Simulation summary

rev-vdW-DF2 predicts that the CH4/Mo(321) adsorption system has a maximum C–H bond distance in the adsorbate of 1.11 Å.